Relaxed structures from a DFT study of W substituting for Al at the Σ5 (210)[001] symmetric tilt grain boundary in CsCl-type NiAl

They can include metastable forms and reference structures, such as a clean host or a free molecule. Learned potentials proposed many of the starting structures, and made any amorphous part.

A periodic cell (Al87Ni88W), relaxed in r2SCAN with the first 24 atoms held:
176
Lattice="5.7275 6.4036 0 -5.7275 6.4036 0 0 0 28.8485" pbc="T T T"
Al -2.148 4.396 0.746
Al 0.716 4.396 0.746
Al 3.58 4.396 0.746
Al 0.716 10.8 0.746
Ni -3.58 6.177 1.605
Ni -0.716 6.177 1.605
Ni 2.148 6.177 1.605
Ni 5.012 6.177 1.605
Al 0.716 1.721 1.888
Al -2.148 8.125 1.888
Al 0.716 8.125 1.888
Al 3.58 8.125 1.888
Ni -2.148 4.043 27.233
Ni 0.716 4.044 27.233
Ni 3.58 4.043 27.233
Ni 0.716 10.447 27.233
Al -0.716 2.226 28.099
Al -3.58 8.63 28.099
Al -0.716 8.63 28.099
Al 2.148 8.63 28.099
Ni -5.012 6.721 28.502
Ni -2.148 6.721 28.502
Ni 0.716 6.721 28.502
Ni 3.58 6.721 28.502
Ni -0.717 3.613 2.636
Ni 2.146 3.613 2.637
Ni -0.714 10.017 2.637
Ni 2.15 10.017 2.636
Al -2.148 5.539 3.39
Al 0.714 5.538 3.388
Al 3.58 5.535 3.387
Al 0.718 11.942 3.388
Ni -0.72 1.111 3.923
Ni -3.582 7.518 3.931
Ni -0.714 7.518 3.93
Ni 2.15 7.515 3.923
Al -2.148 2.99 4.578
Al 0.711 2.988 4.577
Al -2.148 9.392 4.575
Al 0.719 9.393 4.577
Ni -3.58 4.888 5.27
Ni -0.717 4.888 5.271
Ni 2.145 4.884 5.259
Ni -0.715 11.288 5.259
Al -5.016 6.823 5.874
Al -2.149 6.823 5.877
Al 0.718 6.823 5.874
Al 3.578 6.822 5.872
Ni -0.723 2.324 6.485
Ni -3.586 8.73 6.482
Ni -0.711 8.729 6.482
Ni 2.151 8.728 6.485
Al -2.15 4.256 7.176
Al 0.712 4.256 7.171
Al 3.578 4.259 7.16
Al 0.717 10.661 7.171
Ni -3.589 6.187 7.82
Ni -0.711 6.186 7.82
Ni 2.151 6.188 7.817
Ni 5.003 6.188 7.817
Al 0.705 1.707 8.428
Al -2.15 8.111 8.417
Al 0.722 8.11 8.429
Al 3.577 8.114 8.434
Ni -0.715 3.642 9.097
Ni 2.15 3.637 9.061
Ni -0.724 10.041 9.061
Ni 2.142 10.044 9.097
Al -2.151 5.538 9.737
Al 0.732 5.54 9.752
Al 3.577 5.544 9.764
Al 0.694 11.944 9.752
Ni -3.575 7.469 10.336
Ni -0.727 7.468 10.337
Ni -0.729 1.072 10.373
Ni 2.154 7.474 10.374
Al -2.152 2.978 10.989
Al 0.735 2.994 10.968
Al -2.151 9.418 10.961
Al 0.69 9.398 10.967
Ni -3.589 4.854 11.682
Ni -0.715 4.853 11.682
Ni 2.181 4.872 11.768
Ni -0.755 11.275 11.77
Al -4.977 6.823 12.248
Al 0.674 6.822 12.248
Al -2.151 6.803 12.259
Al 3.576 6.81 12.359
Ni -0.689 2.324 12.814
Ni 2.111 8.727 12.814
Ni -3.53 8.753 12.794
Ni -0.772 8.753 12.796
Al -2.152 4.131 13.661
Al 0.72 4.149 13.679
Al 0.704 10.555 13.682
W 3.576 4.219 13.957
Ni -3.549 6.067 14.065
Ni -0.751 6.068 14.066
Ni 2.004 6.163 14.072
Ni 5.146 6.165 14.07
Al -0.715 2.017 15.189
Al -3.575 8.44 15.152
Al -0.729 8.441 15.154
Al 2.136 8.419 15.189
Ni 3.575 6.57 15.945
Ni -2.153 6.627 16.032
Ni -4.947 6.655 16.038
Ni 0.642 6.656 16.041
Al -3.565 4.668 16.319
Al -0.739 4.668 16.32
Al 2.086 4.692 16.299
Al -0.664 11.095 16.299
Ni -2.153 9.26 16.973
Ni -2.153 2.75 17.062
Ni 0.703 2.777 17.087
Ni 0.72 9.181 17.087
Al -0.724 0.841 17.788
Al 2.148 7.245 17.789
Al -3.557 7.29 17.826
Al -0.747 7.291 17.826
Ni 0.699 5.288 18.335
Ni 3.576 5.286 18.332
Ni 0.727 11.691 18.335
Ni -2.152 5.289 18.359
Al -0.726 3.401 19.006
Al 2.155 3.41 18.991
Al -0.73 9.813 18.991
Al 2.15 9.805 19.006
Ni 0.715 1.507 19.681
Ni -2.151 7.91 19.735
Ni 0.71 7.91 19.682
Ni 3.577 7.898 19.671
Al -3.583 5.97 20.299
Al -0.719 5.969 20.299
Al 2.145 5.965 20.286
Al 5.009 5.966 20.287
Ni -2.15 4.065 20.915
Ni 0.716 4.065 20.902
Ni 3.578 4.052 20.915
Ni 0.711 10.468 20.902
Al -0.72 2.128 21.589
Al -3.59 8.534 21.602
Al -0.71 8.533 21.602
Al 2.148 8.531 21.589
Ni -5.018 6.596 22.231
Ni 0.719 6.596 22.231
Ni 3.578 6.589 22.222
Ni -2.15 6.59 22.251
Al -3.586 4.672 22.854
Al -0.712 4.673 22.854
Al 2.147 4.673 22.856
Al -0.717 11.077 22.855
Ni -2.149 2.741 23.507
Ni 0.711 2.737 23.517
Ni -2.149 9.139 23.516
Ni 0.719 9.141 23.517
Al -0.721 0.834 24.159
Al -3.585 7.239 24.164
Al -0.712 7.239 24.164
Al 2.152 7.237 24.159
Ni -2.148 5.328 24.788
Ni 0.717 5.324 24.792
Ni 3.579 5.323 24.797
Ni 0.714 11.727 24.792
Al -0.718 3.395 25.393
Al 2.146 3.395 25.395
Al -0.715 9.798 25.394
Al 2.149 9.799 25.393
Ni 0.713 1.506 26.106
Ni -2.148 7.911 26.102
Ni 0.718 7.91 26.106
Ni 3.58 7.91 26.106
Al -3.58 5.968 26.726
Al -0.716 5.968 26.726
Al 2.148 5.968 26.727
Al 5.011 5.967 26.727

A periodic cell (Al87Ni88W), relaxed in r2SCAN with the first 24 atoms held:
176
Lattice="5.7275 6.4036 0 -5.7275 6.4036 0 0 0 28.8485" pbc="T T T"
Al -2.148 4.396 0.746
Al 0.716 4.396 0.746
Al 3.58 4.396 0.746
Al 0.716 10.8 0.746
Ni -3.58 6.177 1.605
Ni -0.716 6.177 1.605
Ni 2.148 6.177 1.605
Ni 5.012 6.177 1.605
Al 0.716 1.721 1.888
Al -2.148 8.125 1.888
Al 0.716 8.125 1.888
Al 3.58 8.125 1.888
Ni -2.148 4.043 27.233
Ni 0.716 4.044 27.233
Ni 3.58 4.043 27.233
Ni 0.716 10.447 27.233
Al -0.716 2.226 28.099
Al -3.58 8.63 28.099
Al -0.716 8.63 28.099
Al 2.148 8.63 28.099
Ni -5.012 6.721 28.502
Ni -2.148 6.721 28.502
Ni 0.716 6.721 28.502
Ni 3.58 6.721 28.502
Ni -0.715 3.613 2.634
Ni 2.147 3.614 2.638
Ni -0.716 10.018 2.636
Ni 2.15 10.018 2.638
Al -2.146 5.539 3.389
Al 0.715 5.539 3.389
Al 3.579 5.539 3.388
Al 0.717 11.942 3.388
Ni -0.716 1.113 3.922
Ni -3.581 7.519 3.922
Ni -0.716 7.52 3.925
Ni 2.149 7.519 3.922
Al -2.145 2.991 4.578
Al 0.713 2.991 4.578
Al -2.149 9.396 4.576
Al 0.717 9.396 4.576
Ni -3.576 4.888 5.262
Ni -0.716 4.891 5.272
Ni 2.144 4.888 5.262
Ni -0.716 11.293 5.262
Al -5.011 6.829 5.871
Al -2.148 6.83 5.871
Al 0.715 6.83 5.871
Al 3.578 6.829 5.871
Ni -0.716 2.329 6.488
Ni -3.582 8.735 6.482
Ni -0.716 8.739 6.483
Ni 2.149 8.734 6.482
Al -2.148 4.262 7.176
Al 0.714 4.262 7.175
Al 3.575 4.267 7.166
Al 0.719 10.671 7.166
Ni -3.578 6.2 7.811
Ni -0.717 6.2 7.811
Ni 2.144 6.2 7.81
Ni 5.011 6.203 7.809
Al 0.717 1.719 8.432
Al -2.148 8.123 8.423
Al 0.713 8.123 8.424
Al 3.576 8.122 8.433
Ni -0.718 3.648 9.098
Ni 2.151 3.654 9.091
Ni -0.718 10.06 9.066
Ni 2.141 10.057 9.091
Al -2.154 5.548 9.743
Al 0.718 5.549 9.743
Al 3.577 5.562 9.736
Al 0.715 11.965 9.736
Ni -0.719 7.458 10.341
Ni -0.718 1.069 10.364
Ni -3.565 7.481 10.364
Ni 2.129 7.481 10.364
Al -2.16 2.996 10.977
Al 0.724 2.996 10.976
Al -2.134 9.409 10.962
Al 0.697 9.408 10.962
Ni -3.605 4.886 11.698
Ni -0.718 4.865 11.688
Ni 2.168 4.887 11.698
Ni -0.718 11.307 11.691
Al -4.994 6.847 12.286
Al -2.144 6.816 12.296
Al 0.707 6.816 12.296
Al 3.557 6.847 12.287
Ni -0.719 2.336 12.807
Ni -0.719 8.731 12.783
Ni -3.543 8.76 12.809
Ni 2.106 8.76 12.809
Al -2.154 4.16 13.666
Al 0.716 4.16 13.666
Al 3.607 4.173 13.71
Al 0.684 10.576 13.711
Ni -3.573 6.086 14.08
Ni -0.719 6.075 14.087
Ni 2.136 6.085 14.081
Ni 5.011 6.17 14.066
Al -0.721 2.026 15.178
Al -3.587 8.412 15.162
Al -0.721 8.412 15.157
Al 2.146 8.412 15.162
Ni -5.009 6.629 16.029
Ni -2.152 6.634 16.037
Ni 0.711 6.634 16.037
Ni 3.569 6.628 16.029
W -0.721 11.043 16.18
Al -3.578 4.67 16.304
Al -0.72 4.68 16.316
Al 2.137 4.669 16.304
Ni -2.151 2.782 17.067
Ni 0.71 2.781 17.067
Ni -2.176 9.168 17.075
Ni 0.734 9.169 17.073
Al -0.72 0.851 17.817
Al -3.594 7.244 17.834
Al 2.154 7.245 17.833
Al -0.72 7.252 17.826
Ni -2.155 5.271 18.344
Ni 0.717 5.272 18.345
Ni 3.605 5.256 18.282
Ni 0.681 11.659 18.283
Al -0.719 3.405 19.005
Al 2.149 3.4 19.016
Al -0.72 9.793 18.997
Al 2.139 9.803 19.016
Ni 0.703 1.514 19.703
Ni -2.156 7.89 19.707
Ni 0.717 7.889 19.707
Ni 3.587 7.917 19.703
Al -3.6 5.951 20.29
Al -0.719 5.952 20.297
Al 2.163 5.951 20.29
Al 5.009 5.952 20.286
Ni 3.584 4.045 20.928
Ni -2.153 4.054 20.92
Ni 0.717 4.054 20.92
Ni 0.706 10.449 20.928
Al -0.719 2.124 21.608
Al -3.584 8.522 21.605
Al -0.718 8.518 21.602
Al 2.148 8.521 21.605
Ni -5.018 6.584 22.234
Ni -2.155 6.578 22.226
Ni 0.719 6.577 22.227
Ni 3.583 6.583 22.235
Al -3.585 4.665 22.86
Al -0.718 4.665 22.862
Al 2.15 4.665 22.86
Al -0.718 11.069 22.865
Ni -2.149 2.73 23.524
Ni 0.714 2.73 23.523
Ni -2.15 9.131 23.521
Ni 0.715 9.131 23.52
Al -0.717 0.829 24.165
Al -3.583 7.23 24.162
Al -0.717 7.228 24.158
Al 2.148 7.23 24.162
Ni -2.151 5.321 24.792
Ni 0.717 5.321 24.792
Ni 3.58 5.321 24.8
Ni 0.714 11.725 24.8
Al -0.716 3.393 25.397
Al 2.147 3.392 25.397
Al -0.717 9.795 25.398
Al 2.147 9.795 25.397
Ni 0.714 1.504 26.107
Ni -2.149 7.908 26.1
Ni 0.716 7.908 26.1
Ni 3.58 7.907 26.107
Al -3.579 5.967 26.729
Al -0.716 5.967 26.726
Al 2.147 5.966 26.729
Al 5.011 5.965 26.73

A periodic cell (Al87Ni88W), relaxed in r2SCAN with the first 24 atoms held:
176
Lattice="5.7275 6.4036 0 -5.7275 6.4036 0 0 0 28.8485" pbc="T T T"
Al -2.148 4.396 0.746
Al 0.716 4.396 0.746
Al 3.58 4.396 0.746
Al 0.716 10.8 0.746
Ni -3.58 6.177 1.605
Ni -0.716 6.177 1.605
Ni 2.148 6.177 1.605
Ni 5.012 6.177 1.605
Al 0.716 1.721 1.888
Al -2.148 8.125 1.888
Al 0.716 8.125 1.888
Al 3.58 8.125 1.888
Ni -2.148 4.043 27.233
Ni 0.716 4.044 27.233
Ni 3.58 4.043 27.233
Ni 0.716 10.447 27.233
Al -0.716 2.226 28.099
Al -3.58 8.63 28.099
Al -0.716 8.63 28.099
Al 2.148 8.63 28.099
Ni -5.012 6.721 28.502
Ni -2.148 6.721 28.502
Ni 0.716 6.721 28.502
Ni 3.58 6.721 28.502
Ni -0.716 3.612 2.634
Ni 2.146 3.613 2.636
Ni -0.715 10.016 2.638
Ni 2.15 10.017 2.635
Al -2.146 5.538 3.386
Al 0.714 5.538 3.386
Al 3.579 5.536 3.386
Al 0.717 11.939 3.386
Ni -0.717 1.11 3.92
Ni -3.582 7.516 3.922
Ni -0.716 7.518 3.921
Ni 2.149 7.516 3.922
Al -2.145 2.988 4.575
Al 0.712 2.987 4.575
Al -2.15 9.391 4.574
Al 0.718 9.392 4.574
Ni -3.575 4.884 5.26
Ni -0.717 4.889 5.265
Ni 2.142 4.884 5.259
Ni -0.716 11.287 5.259
Al -5.012 6.821 5.868
Al -2.148 6.827 5.867
Al 0.714 6.827 5.867
Al 3.578 6.821 5.868
Ni -0.718 2.318 6.486
Ni -3.587 8.727 6.479
Ni -0.717 8.737 6.478
Ni 2.153 8.727 6.479
Al -2.141 4.255 7.166
Al 0.705 4.255 7.166
Al 3.574 4.259 7.16
Al 0.72 10.663 7.161
Ni -3.576 6.19 7.804
Ni -0.718 6.197 7.812
Ni 2.14 6.189 7.804
Ni 5.01 6.19 7.806
Al 0.716 1.703 8.432
Al -2.156 8.116 8.414
Al 0.719 8.116 8.415
Al 3.576 8.106 8.432
Ni -0.719 3.628 9.102
Ni 2.128 3.648 9.065
Ni 2.163 10.05 9.066
Ni -0.719 10.06 9.063
Al -2.146 5.539 9.74
Al 0.708 5.539 9.74
Al 3.573 5.552 9.731
Al 0.718 11.955 9.731
Ni -0.72 7.469 10.322
Ni -0.719 1.066 10.37
Ni -3.57 7.451 10.368
Ni 2.132 7.451 10.369
Al -2.17 9.405 10.915
Al 0.73 9.403 10.917
Al -2.17 2.971 10.985
Al 0.732 2.971 10.984
Ni -0.719 4.843 11.68
Ni -3.591 4.867 11.694
Ni 2.152 4.869 11.693
Ni -0.719 11.288 11.663
Al -5 6.819 12.301
Al -2.132 6.791 12.296
Al 0.692 6.792 12.296
Al 3.562 6.819 12.302
Ni -0.723 8.736 12.676
Ni -0.719 2.325 12.806
Ni -3.512 8.726 12.823
Ni 2.073 8.725 12.823
Al -2.167 4.129 13.664
Al 0.728 4.13 13.664
Al 3.594 4.174 13.69
Al 0.694 10.575 13.689
Ni -0.719 6.02 14.096
Ni -3.569 6.07 14.102
Ni 2.13 6.071 14.101
Ni 5.009 6.112 14.067
W -0.717 8.474 15.029
Al -0.72 2 15.17
Al -3.572 8.416 15.184
Al 2.131 8.418 15.186
Ni -5.032 6.625 16.039
Ni 3.592 6.625 16.039
Ni -2.107 6.673 16.027
Ni 0.669 6.672 16.027
Al -0.719 11.034 16.247
Al -3.577 4.69 16.329
Al -0.719 4.678 16.326
Al 2.139 4.689 16.328
Ni -2.149 2.782 17.059
Ni 0.708 2.781 17.059
Ni -2.141 9.161 17.077
Ni 0.701 9.161 17.082
Al -0.72 0.861 17.824
Al -3.586 7.256 17.821
Al -0.719 7.264 17.844
Al 2.148 7.255 17.822
Ni -2.159 5.278 18.345
Ni 0.722 5.277 18.345
Ni 3.591 5.282 18.343
Ni 0.699 11.686 18.343
Al -0.719 3.408 19.008
Al 2.147 3.405 19.009
Al -0.719 9.805 19.017
Al 2.143 9.809 19.01
Ni 0.712 1.506 19.698
Ni -2.157 7.912 19.708
Ni 0.721 7.912 19.708
Ni 3.578 7.91 19.7
Al -3.583 5.964 20.298
Al -0.718 5.965 20.298
Al 2.147 5.964 20.299
Al 5.009 5.967 20.301
Ni -2.15 4.058 20.915
Ni 0.715 4.058 20.915
Ni 3.578 4.064 20.922
Ni 0.714 10.468 20.922
Al -0.718 2.127 21.604
Al -3.583 8.532 21.605
Al -0.717 8.531 21.607
Al 2.148 8.532 21.606
Ni -5.014 6.589 22.237
Ni -2.151 6.594 22.236
Ni 0.716 6.594 22.237
Ni 3.58 6.589 22.238
Al -3.579 4.673 22.863
Al -0.717 4.675 22.859
Al 2.145 4.674 22.863
Al -0.717 11.076 22.864
Ni -2.148 2.738 23.518
Ni 0.715 2.738 23.518
Ni -2.149 9.142 23.522
Ni 0.716 9.142 23.523
Al -0.716 0.834 24.165
Al -3.581 7.237 24.164
Al -0.717 7.238 24.165
Al 2.148 7.237 24.165
Ni -2.148 5.326 24.796
Ni 0.715 5.326 24.796
Ni 3.58 5.323 24.798
Ni 0.715 11.727 24.798
Al -0.716 3.395 25.396
Al 2.146 3.395 25.397
Al -0.716 9.797 25.398
Al 2.149 9.798 25.397
Ni 0.716 1.507 26.106
Ni -2.149 7.91 26.107
Ni 0.717 7.909 26.108
Ni 3.58 7.91 26.106
Al -3.58 5.967 26.729
Al -0.716 5.968 26.729
Al 2.148 5.967 26.729
Al 5.012 5.968 26.73

A periodic cell (Al87Ni88W), relaxed in r2SCAN with the first 24 atoms held:
176
Lattice="5.7275 6.4036 0 -5.7275 6.4036 0 0 0 28.8485" pbc="T T T"
Al -2.148 4.396 0.746
Al 0.716 4.396 0.746
Al 3.58 4.396 0.746
Al 0.716 10.8 0.746
Ni -3.58 6.177 1.605
Ni -0.716 6.177 1.605
Ni 2.148 6.177 1.605
Ni 5.012 6.177 1.605
Al 0.716 1.721 1.888
Al -2.148 8.125 1.888
Al 0.716 8.125 1.888
Al 3.58 8.125 1.888
Ni -2.148 4.043 27.233
Ni 0.716 4.044 27.233
Ni 3.58 4.043 27.233
Ni 0.716 10.447 27.233
Al -0.716 2.226 28.099
Al -3.58 8.63 28.099
Al -0.716 8.63 28.099
Al 2.148 8.63 28.099
Ni -5.012 6.721 28.502
Ni -2.148 6.721 28.502
Ni 0.716 6.721 28.502
Ni 3.58 6.721 28.502
Ni -0.715 3.616 2.639
Ni 2.149 3.614 2.636
Ni -0.717 10.017 2.636
Ni 2.148 10.02 2.639
Al -2.148 5.538 3.386
Al 0.715 5.539 3.386
Al 3.58 5.541 3.385
Al 0.716 11.943 3.386
Ni -0.715 1.115 3.926
Ni -3.579 7.519 3.92
Ni -0.718 7.519 3.919
Ni 2.145 7.519 3.926
Al -2.149 2.988 4.577
Al 0.716 2.989 4.576
Al -2.148 9.394 4.573
Al 0.714 9.393 4.575
Ni -3.582 4.886 5.26
Ni -0.715 4.885 5.26
Ni 2.148 4.886 5.258
Ni -0.718 11.29 5.257
Al -5.01 6.827 5.868
Al -2.149 6.826 5.864
Al 0.712 6.827 5.868
Al 3.578 6.826 5.867
Ni -0.713 2.323 6.488
Ni -3.576 8.733 6.481
Ni -0.722 8.733 6.481
Ni 2.142 8.727 6.489
Al -2.15 4.261 7.161
Al 0.714 4.262 7.162
Al 3.578 4.266 7.164
Al 0.714 10.666 7.162
Ni -3.576 6.193 7.798
Ni -0.724 6.193 7.798
Ni 2.141 6.198 7.803
Ni 5.014 6.198 7.803
Al 0.721 1.714 8.429
Al -2.15 8.119 8.433
Al 0.706 8.117 8.429
Al 3.577 8.114 8.424
Ni -0.724 3.645 9.064
Ni 2.144 3.663 9.073
Ni 2.15 10.048 9.063
Ni -0.717 10.067 9.073
Al 0.706 5.56 9.733
Al 3.577 5.561 9.734
Al 0.72 11.963 9.733
Al -2.151 5.559 9.751
Ni -0.724 1.072 10.361
Ni -3.574 7.478 10.393
Ni -0.728 7.477 10.394
Ni 2.151 7.474 10.361
Al -2.152 3.002 10.963
Al 0.707 3.001 10.954
Al -2.151 9.418 10.954
Al 0.718 9.403 10.954
Ni -3.584 4.891 11.709
Ni -0.719 4.892 11.707
Ni 2.142 4.891 11.671
Ni -0.715 11.294 11.671
Al -5.042 6.832 12.307
Al 0.739 6.832 12.308
Al 3.577 6.83 12.302
W -2.152 6.832 12.393
Ni -0.726 2.355 12.803
Ni -3.59 8.767 12.801
Ni -0.713 8.767 12.802
Ni 2.15 8.758 12.803
Al 0.722 4.15 13.687
Al -2.151 4.153 13.699
Al 3.576 4.168 13.658
Al 0.703 10.552 13.689
Ni -3.642 6.042 14.106
Ni -0.662 6.044 14.107
Ni 2.162 6.063 14.089
Ni 4.991 6.063 14.09
Al -0.725 1.981 15.169
Al -3.584 8.366 15.168
Al -0.72 8.367 15.169
Al 2.147 8.384 15.17
Ni -2.151 6.571 16.012
Ni -5.039 6.601 16.056
Ni 0.737 6.601 16.057
Ni 3.576 6.608 16.053
Al -3.605 4.646 16.341
Al -0.699 4.646 16.34
Al 2.153 4.649 16.318
Al -0.728 11.052 16.319
Ni 0.726 2.748 17.068
Ni -2.152 2.766 17.064
Ni -2.153 9.155 17.058
Ni 0.696 9.151 17.069
Al -0.725 0.845 17.832
Al -3.578 7.229 17.814
Al -0.725 7.229 17.814
Al 2.15 7.248 17.832
Ni -2.151 5.258 18.341
Ni 0.729 5.259 18.36
Ni 3.577 5.261 18.36
Ni 0.697 11.663 18.36
Al -0.715 3.387 19.007
Al 2.151 3.38 19.009
Al -0.725 9.784 19.009
Al 2.141 9.79 19.007
Ni 0.718 1.489 19.695
Ni -2.151 7.885 19.694
Ni 0.708 7.893 19.695
Ni 3.577 7.898 19.705
Al -3.582 5.948 20.299
Al -0.718 5.948 20.299
Al 2.147 5.953 20.307
Al 5.008 5.953 20.306
Ni -2.149 4.046 20.916
Ni 0.716 4.047 20.914
Ni 3.578 4.047 20.918
Ni 0.711 10.451 20.914
Al -0.715 2.117 21.603
Al -3.579 8.518 21.602
Al -0.72 8.518 21.602
Al 2.144 8.521 21.603
Ni -5.011 6.583 22.238
Ni -2.149 6.579 22.238
Ni 0.713 6.583 22.238
Ni 3.578 6.584 22.24
Al -3.581 4.663 22.86
Al -0.717 4.663 22.86
Al 2.146 4.664 22.861
Al -0.717 11.068 22.861
Ni -2.149 2.729 23.521
Ni 0.716 2.729 23.518
Ni -2.149 9.134 23.52
Ni 0.714 9.132 23.518
Al -0.715 0.827 24.165
Al -3.579 7.23 24.164
Al -0.718 7.23 24.165
Al 2.146 7.231 24.165
Ni -2.148 5.316 24.797
Ni 0.715 5.318 24.798
Ni 3.579 5.32 24.796
Ni 0.716 11.721 24.797
Al -0.715 3.389 25.397
Al 2.147 3.39 25.396
Al -0.716 9.794 25.397
Al 2.147 9.793 25.397
Ni 0.717 1.503 26.106
Ni -2.148 7.907 26.107
Ni 0.715 7.907 26.106
Ni 3.58 7.906 26.106
Al -3.58 5.965 26.729
Al -0.716 5.965 26.729
Al 2.148 5.966 26.729
Al 5.012 5.965 26.729

A periodic cell (Al87Ni88W), relaxed in r2SCAN with the first 24 atoms held:
176
Lattice="5.7275 6.4036 0 -5.7275 6.4036 0 0 0 28.8485" pbc="T T T"
Al -2.148 4.396 0.746
Al 0.716 4.396 0.746
Al 3.58 4.396 0.746
Al 0.716 10.8 0.746
Ni -3.58 6.177 1.605
Ni -0.716 6.177 1.605
Ni 2.148 6.177 1.605
Ni 5.012 6.177 1.605
Al 0.716 1.721 1.888
Al -2.148 8.125 1.888
Al 0.716 8.125 1.888
Al 3.58 8.125 1.888
Ni -2.148 4.043 27.233
Ni 0.716 4.044 27.233
Ni 3.58 4.043 27.233
Ni 0.716 10.447 27.233
Al -0.716 2.226 28.099
Al -3.58 8.63 28.099
Al -0.716 8.63 28.099
Al 2.148 8.63 28.099
Ni -5.012 6.721 28.502
Ni -2.148 6.721 28.502
Ni 0.716 6.721 28.502
Ni 3.58 6.721 28.502
Ni -0.715 3.614 2.636
Ni 2.148 3.614 2.636
Ni -0.716 10.017 2.636
Ni 2.148 10.018 2.636
Al -2.148 5.538 3.386
Al 0.716 5.538 3.386
Al 3.58 5.538 3.386
Al 0.716 11.942 3.386
Ni -0.717 1.115 3.92
Ni -3.579 7.518 3.92
Ni -0.716 7.518 3.92
Ni 2.147 7.518 3.921
Al -2.149 2.991 4.574
Al 0.716 2.99 4.574
Al -2.147 9.394 4.575
Al 0.715 9.394 4.575
Ni -3.58 4.888 5.259
Ni -0.716 4.888 5.26
Ni 2.148 4.887 5.26
Ni -0.716 11.292 5.261
Al -5.012 6.83 5.866
Al -2.148 6.829 5.867
Al 0.715 6.829 5.867
Al 3.578 6.829 5.866
Ni -0.717 2.331 6.479
Ni -3.58 8.734 6.482
Ni -0.716 8.735 6.482
Ni 2.147 8.734 6.482
Al -2.149 4.264 7.165
Al 0.715 4.264 7.165
Al 3.578 4.264 7.165
Al 0.716 10.668 7.165
Ni -3.58 6.202 7.8
Ni -0.717 6.2 7.804
Ni 2.145 6.202 7.801
Ni 5.01 6.203 7.801
Al 0.715 1.718 8.424
Al -2.149 8.121 8.426
Al 0.713 8.121 8.427
Al 3.577 8.122 8.424
Ni -0.718 3.652 9.078
Ni 2.144 3.655 9.084
Ni -0.718 10.057 9.079
Ni 2.147 10.059 9.083
Al -2.149 5.558 9.73
Al 0.713 5.558 9.73
Al 3.577 5.558 9.725
Al 0.714 11.961 9.724
Ni -0.719 1.07 10.356
Ni -3.582 7.471 10.362
Ni -0.719 7.466 10.366
Ni 2.145 7.471 10.362
Al -2.148 2.999 10.96
Al 0.711 2.999 10.96
Al -2.151 9.398 10.956
Al 0.713 9.398 10.956
Ni -3.587 4.884 11.668
Ni -0.719 4.891 11.68
Ni 2.149 4.885 11.668
Ni -0.718 11.285 11.662
Al -5.021 6.829 12.283
Al -2.153 6.825 12.303
Al 0.715 6.826 12.303
Al 3.583 6.829 12.283
Ni -0.719 2.351 12.8
Ni -0.72 8.746 12.787
Ni -3.586 8.751 12.797
Ni 2.148 8.751 12.796
Al -2.154 4.17 13.66
Al 0.717 4.17 13.66
Al 3.585 4.154 13.654
Al 0.706 10.557 13.655
Ni -3.609 6.063 14.053
Ni -0.719 6.072 14.093
Ni 2.173 6.064 14.053
Ni 5.009 6.067 14.056
Al -3.622 8.394 15.149
Al -0.718 8.394 15.129
Al 2.184 8.394 15.149
Al -0.719 1.998 15.164
Ni -5.043 6.61 16.025
Ni -2.211 6.615 16.008
Ni 0.774 6.615 16.007
Ni 3.605 6.609 16.024
Al -3.596 4.66 16.297
Al -0.719 4.667 16.301
Al 2.159 4.66 16.298
Al -0.719 11.062 16.312
Ni -2.163 9.153 17.039
Ni 0.725 9.153 17.037
Ni -2.143 2.774 17.059
Ni 0.703 2.773 17.059
Al -0.719 0.848 17.825
Al -3.62 7.248 17.82
W -0.719 7.231 17.758
Al 2.182 7.248 17.819
Ni -2.16 5.271 18.324
Ni 0.721 5.272 18.324
Ni 3.586 5.266 18.352
Ni 0.705 11.669 18.352
Al -0.719 3.398 19.007
Al 2.145 3.392 19.01
Al -0.718 9.802 19.004
Al 2.144 9.793 19.01
Ni 0.703 1.504 19.71
Ni -2.152 7.903 19.686
Ni 0.714 7.901 19.688
Ni 3.588 7.907 19.709
Al -0.719 5.946 20.302
Al -3.583 5.954 20.303
Al 2.147 5.953 20.304
Al 5.01 5.954 20.302
Ni -2.151 4.039 20.931
Ni 0.715 4.039 20.932
Ni 3.578 4.052 20.924
Ni 0.714 10.456 20.924
Al -0.718 2.114 21.615
Al -3.579 8.518 21.61
Al -0.718 8.517 21.604
Al 2.144 8.518 21.61
Ni -5.012 6.579 22.244
Ni -2.149 6.576 22.248
Ni 0.714 6.576 22.248
Ni 3.577 6.578 22.244
Al -3.581 4.66 22.867
Al -0.717 4.661 22.866
Al 2.147 4.66 22.867
Al -0.717 11.067 22.865
Ni -2.152 2.722 23.524
Ni 0.718 2.721 23.524
Ni -2.144 9.13 23.526
Ni 0.711 9.131 23.526
Al -0.717 0.822 24.17
Al -3.579 7.227 24.169
Al -0.717 7.225 24.17
Al 2.146 7.227 24.169
Ni -2.151 5.314 24.799
Ni 0.717 5.315 24.799
Ni 3.58 5.315 24.801
Ni 0.714 11.718 24.801
Al -0.716 3.388 25.399
Al 2.148 3.388 25.4
Al -0.716 9.792 25.401
Al 2.147 9.791 25.4
Ni 0.717 1.503 26.104
Ni -2.147 7.906 26.109
Ni 0.714 7.906 26.109
Ni 3.578 7.907 26.104
Al -3.579 5.965 26.73
Al -0.716 5.964 26.73
Al 2.147 5.965 26.731
Al 5.012 5.966 26.732
